Within r²SCAN, SrFe₆Ge₆ (space group P6/mmm) is found to have a mean Sr Bader volume of 15.1 Å³, a mean Fe Bader volume of 12.2 Å³ and a mean Ge Bader volume of 17.2 Å³.

Np₂H₂TeS (space group P-3m1) was studied in r²SCAN, where its mean Np Bader volume equals 20.4 Å³, its mean H Bader volume equals 7.4 Å³, its mean Te Bader volume equals 32.9 Å³ and its mean S Bader volume equals 24.5 Å³.